Crystal; Space group; System; Functional; Remark; Result
FeNbO4; Cmmm; +1% biaxial strain in the (001) plane; DFT (PBEsol); "not the ground state; doubtful"; "electronic DOS in a window of about ±0.2 eV centered on the Fermi energy 0.172 states/eV per atom; spin polarization around the Fermi energy -30.91 %"
trigonal MoNbSSe3; P3m1; -; PBE+D3(BJ); -; electronic DOS in a window of about ±0.2 eV centered on the Fermi energy 0.461 states/eV per atom
B19 PtMo; -; -; TPSS; -; "electronic DOS in a window of about ±0.2 eV centered on the Fermi energy 0.698 states/eV per atom; mean Fermi speed 3.867 10⁵ m/s"
WNbSe4; -; two-dimensional (2D) nanosheet, +1% biaxial strain in its plane; DFT (PBE); -; electronic DOS in a window of about ±0.2 eV centered on the Fermi energy 0.551 states/eV per atom
HfSnSe4; -; sheet, on the lattice of TiSnSe4; DFT (PBEsol); -; electronic DOS in a window of about ±0.2 eV centered on the Fermi energy 0.178 states/eV per atom
tetragonal Zn2HfBa; P4/mmm; -1% uniaxial strain along [110]; DFT (PBE); -; "electronic DOS in a window of about ±0.2 eV centered on the Fermi energy 0.613 states/eV per atom; mean Fermi speed 4.142 10⁵ m/s; E_strained − E_unstrained 0.787 meV/atom; applied uniaxial stress (σ > 0 for tension) -0.716 GPa"
hexagonal MoY2N2O2; P-6m2; at 2.5 GPa; PW91; -; "electronic DOS in a window of about ±0.2 eV centered on the Fermi energy 0.272 states/eV per atom; spin polarization around the Fermi energy -33.94 %; max. atomic spin moment m_s 0.878 μB"
tetragonal Pd3Pt3La2; P-4m2; +2% biaxial strain in the (100) plane, other dimensions held; DFT (PBEsol); doubtful; electronic DOS in a window of about ±0.2 eV centered on the Fermi energy 0.550 states/eV per atom